DFT results

hydroxylated α-cristobalite SiO<sub>2</sub>(101) (single silanols, 4.9 OH/nm²), band of the O-H stretch of weakly hydrogen-bonded OH bonded to Si (the higher in wavenumber of 2 such; 2 modes per cell) at the reacting site before the step O-H* + SiMe3(OMe) → O-SiMe2(OMe)* + CH4, 1.6 nm² cell by PBEsol (remark: not checked against measurements; rough, from few k-points) → IR intensity per cell summed over both in-plane directions 790 km/mol
m-hafnium dioxide, Y atom occupying a Hf lattice site adjacent to a Zr atom occupying a Hf lattice site, charge 0, spin 1/2, about C1 symmetry, nucleus: Zr with 7 O at 1.99 to 2.26 Å, part of the defect, 3.72 Å from the atom with the most spin by DD-PBE0 on HSE06 geometries (remark: the isotropic part lacks core polarization) → axial hyperfine parameter b of ⁹¹Zr (defined by A∥ = a + 2b) -0.13 MHz